RhAl (space group Pm-3m), Ca migration by the vacancy mechanism, on Rh's site, paired with a vacancy of Rh, rich limits set by the pure elements or spontaneous vacancies, ignoring other compounds
functional: DFT-r2SCAN
remark: this method missed its lab check; may not be converged with the cell's size; an upper bound; diffusion in real samples may be far faster
Ea for diffusion, equilibrium cv, Rh-rich: 5.16 eV
Ea for diffusion, equilibrium cv, Al-rich: 3.37 eV

cubic Mo3Al (space group No. 223), vacancy-mediated zinc diffusion, Mo sublattice, paired with V_Mo, rich limits at the elemental references or the onset of spontaneous vacancy formation, other compounds not considered
functional: optB86b-vdW on r2SCAN geometries
remark: the same calculation in r2SCAN missed its lab check; an upper bound; diffusion in real samples may be far faster
Ea for diffusion, equilibrium cv, Mo-rich: 5.62 eV
Ea for diffusion, equilibrium cv, Al-rich: 5.32 eV

trigonal V2N (space group No. 162), vacancy-mediated iridium diffusion, substitutional on the V site, paired with a V vacancy, chemical potentials limited by the elemental phases or spontaneous vacancy formation, competing compounds neglected
functional: PBEsol on r2SCAN geometries
remark: the same calculation in r2SCAN missed its lab check; diffusion in real samples may be far faster
Ea for diffusion, equilibrium cv, V-rich: 5.28 eV
Ea for diffusion, equilibrium cv, N-rich: 3.59 eV

hexagonal NbSi2 (space group No. 180), vacancy-mediated scandium diffusion, Nb sublattice, paired with V_Nb, rich limits at the elemental references or the onset of spontaneous vacancy formation, other compounds not considered
functional: RPBE on r2SCAN geometries
remark: the same calculation in r2SCAN missed its lab check; an upper bound; diffusion in real samples may be far faster
Ea for diffusion, equilibrium cv, Nb-rich: 8.11 eV
Ea for diffusion, equilibrium cv, Si-rich: 6.53 eV

tetragonal Ti2CN (space group No. 141), vacancy-mediated antimony diffusion, ordered-alloy cell, substitutional defect at Ti as a complex with a Ti monovacancy
functional: RPBE on r2SCAN geometries
remark: the same calculation in r2SCAN missed its lab check; diffusion in real samples may be far faster
activation energy for diffusion including the vacancy formation energy relative to bulk titanium: 8.91 eV

MoN (space group Pnma), Be migration by the vacancy mechanism, on Mo's site, paired with a vacancy of Mo, axes b < c < a, rich limits set by the pure elements or spontaneous vacancies, ignoring other compounds
functional: RPBE on r2SCAN geometries
remark: the same calculation in r2SCAN missed its lab check; the perfect host can distort, which makes this less sure; a structure wasn't relaxed in its final electronic state; diffusion in real samples may be far faster
Ea for diffusion, equilibrium cv, Mo-rich: 2.39 eV
Ea for diffusion, equilibrium cv, N-rich: 1.95 eV

orthorhombic IrSi (space group No. 62), vacancy-mediated potassium diffusion, Si-substitutional, in a pair with V_Si, axes chosen so that c > a > b, rich limits at Δμi = 0 or zero vacancy formation energy, whichever is reached first, without other compounds
functional: optB86b-vdW on r2SCAN geometries
remark: the same calculation in r2SCAN missed its lab check; the whole cell distorts, so it may depend on the cell's size; may not be converged with the cell's size; an upper bound; diffusion in real samples may be far faster
Ea for diffusion, equilibrium cv, Ir-rich: 2.46 eV
Ea for diffusion, equilibrium cv, Si-rich: 3.75 eV

tetragonal Ti2N (space group No. 136), vacancy-mediated hafnium diffusion, Ti sublattice, paired with V_Ti, rich limits at the elemental references or the onset of spontaneous vacancy formation, other compounds not considered
functional: DFT-r2SCAN
remark: this method missed its lab check; diffusion in real samples may be far faster
Ea for diffusion, equilibrium cv, Ti-rich: 6.14 eV
Ea for diffusion, equilibrium cv, N-rich: 3.94 eV

hexagonal Ti (space group No. 194), vacancy-mediated rhodium diffusion, substituting for Ti, as a complex with a vacant Ti site
functional: RPBE on r2SCAN geometries
remark: the same calculation in r2SCAN missed its lab check on differences between solutes; a lower path may be missing
Ea for diffusion, equilibrium cv: 2.53 eV
Ea for diffusion at constant cv: 0.44 eV

cubic TiN (space group No. 225), vacancy-mediated cadmium diffusion, N sublattice, paired with V_N, rich limits at the elemental references or the onset of spontaneous vacancy formation, other compounds not considered
functional: PBEsol on r2SCAN geometries
remark: the same calculation in r2SCAN missed its lab check; diffusion in real samples may be far faster
Ea for diffusion, equilibrium cv, Ti-rich: 3.20 eV
Ea for diffusion, equilibrium cv, N-rich: 5.74 eV

hexagonal ZrB2 (space group No. 191), vacancy-mediated lithium diffusion, Zr sublattice, paired with V_Zr, rich limits at the elemental references or the onset of spontaneous vacancy formation, other compounds not considered
functional: DFT-r2SCAN
remark: this method missed its lab check; may not be converged with the cell's size; a lower, disordered structure isn't counted; diffusion in real samples may be far faster
Ea for diffusion, equilibrium cv, Zr-rich: 10.16 eV
Ea for diffusion, equilibrium cv, B-rich: 6.96 eV

tetragonal NbAl3 (space group No. 139), vacancy-mediated silicon diffusion, Al sublattice, paired with V_Al, rich limits at the elemental references or the onset of spontaneous vacancy formation, other compounds not considered
functional: DFT-r2SCAN
remark: this method missed its lab check; diffusion in real samples may be far faster
Ea for diffusion, equilibrium cv, Nb-rich: 2.71 eV
Ea for diffusion, equilibrium cv, Al-rich: 3.35 eV

tetragonal MoSi2 (space group No. 139), vacancy-mediated rhodium diffusion, Rh_Si + V_Si start, lowest-energy pair with Rh on the Mo site, rich limits from the elemental phases or spontaneous vacancy formation, competing phases ignored
functional: PBEsol on r2SCAN geometries
remark: the same calculation in r2SCAN missed its lab check; may not be converged with the cell's size; an upper bound; diffusion in real samples may be far faster
Ea for diffusion, equilibrium cv, Mo-rich: 2.10 eV
Ea for diffusion, equilibrium cv, Si-rich: 3.00 eV

HfC (space group Fm-3m), Al migration by the vacancy mechanism, on Hf's site, paired with a vacancy of Hf, rich limits set by the pure elements or spontaneous vacancies, ignoring other compounds
functional: optB86b-vdW on r2SCAN geometries
remark: the same calculation in r2SCAN missed its lab check; a lower path may be missing; diffusion in real samples may be far faster
Ea for diffusion, equilibrium cv, Hf-rich: 12.01 eV
Ea for diffusion, equilibrium cv, C-rich: 10.59 eV

Au (space group Fm-3m), K migration by the vacancy mechanism, on Au's site, paired with a vacancy of Au
functional: PBEsol on r2SCAN geometries
remark: the same calculation in r2SCAN missed its lab check on differences between solutes
Ea for diffusion, equilibrium cv: 0.88 eV
Ea for diffusion at constant cv: 0.22 eV

hexagonal MoC (space group No. 187), vacancy-mediated calcium diffusion, Mo sublattice, paired with V_Mo, rich limits at the elemental references or the onset of spontaneous vacancy formation, other compounds not considered
functional: PBEsol on r2SCAN geometries
remark: the same calculation in r2SCAN missed its lab check; diffusion in real samples may be far faster
Ea for diffusion, equilibrium cv, Mo-rich: 8.75 eV
Ea for diffusion, equilibrium cv, C-rich: 8.30 eV